Calculated properties

- Ca2Mg3Ga (space group R-3m), indium substitutional on gallium (In_Ga), 1 in 4: DFT-PBEsol substitution energy -0.18 eV
- Ba2ScP2 (space group C2/c), arsenic substitutional on phosphorus (As_P), 1 in 12: r2SCAN+SOC (remark: doubtful: it includes the strain energy of another functional's geometry) substitution energy -0.07 eV
- TiNiAl2 (space group P4/mmm): hybrid DFT (HSE06) DOS near EF (about ±0.2 eV) 0.326 states/eV per atom, ⟨vF⟩ 5.880 10⁵ m/s
- Sr3Co2O4Cl2 (space group I4/mmm), (101) surface plane, 11.4 Å film: DFT (LDA) calculated energy gap 0.00 eV
- YPd6Zn5, (010)-oriented slab, about 12 Å thick ({110} on the underlying tetragonal axes), with Ni for the outermost Pd: hybrid DFT (HSE06) calculated energy gap 0.00 eV
- PbCdOCl2 (space group P21/c), (010) surface, 6.0 Å film: r2SCAN+rVV10 ionisation energy 7.07 eV
- Th3P4-type U3Sb4: TM calculated energy of the lowest unoccupied state relative to the highest occupied state 0.000 eV
- Mg2Cd3S3Se2 (space group Imm2), (100) surface plane, 4.2 Å film: DFT (r2SCAN) ionisation energy 5.99 eV
- Zn3Mo2O9 (space group P2_1/m), tungsten substitutional on zinc (W_Zn) (site 2 of 3), 1 in 6: hybrid DFT (HSE06) calculated largest eigenvalue gap in the neighborhood of the Fermi level 2.253 eV, calculated energy of the lowest unoccupied state relative to the highest occupied state 0.978 eV, total spin magnetic moment of the cell 3.999 μ_B, largest local magnetic moment (spin contribution) 1.815 μ_B
- Ni8B3C (space group P422): DFT (r2SCAN) DOS near EF (about ±0.4 eV) 0.596 states/eV per atom
- Zr2Ti2VN5 (space group I4mm), (110) surface plane, 6.5 Å film: DFT (r2SCAN) E_vac − EF 2.50 eV
- Mn2Co5Ni (space group Cmmm), Zn substituting for Mn, 1 in 8: DFT (r2SCAN) DOS near EF (about ±0.4 eV) 0.896 states/eV per atom, DOS spin polarization near EF -37.45 %, total spin magnetic moment of the cell 58.6 μ_B, largest local magnetic moment (spin contribution) 3.268 μ_B